Calculated properties

r²SCAN gives tetragonal YPd4Au2 (I4/mmm) an interband ε2 (0.5 eV) of 69, an interband ε2 (0.75 eV) of 56, an interband ε2 (1 eV) of 42, an interband ε2 (1.25 eV) of 29, an interband ε2 (1.5 eV) of 22 and an interband ε2 (2 eV) of 18.